{"compound": "α-cristobalite SiO2 (101) with silanol number αOH = 4.9 nm⁻² (single silanols)", "system": "surface O atom (bonded to Si; accepting an H bond from N, accepting 2 H bonds from O; 0.1 Å below the adsorbate-free surface's top heavy atom) beside reacted Ta(NtBu)(NMe2)3 (turned into C10H29N4Ta (with H2 from the slab, on O)), coverage 0.61 per nm²", "method": "r2SCAN ΔSCF on r2SCAN+rVV10 geometries", "remark": "its lab check passed, but had no case like this; other products may be lower", "EB(O 1s) (adsorbate-free surface E_vac = 0, calibrated to one experimental line) [eV]": 535.30, "XPS chemical shift of O 1s from the substrate component [eV]": -2.67, "initial-state term of ΔEB(O 1s) relative to the substrate line [eV]": -1.98, "final-state relaxation term in BE(O 1s) − BE(substrate O 1s) [eV]": -0.69}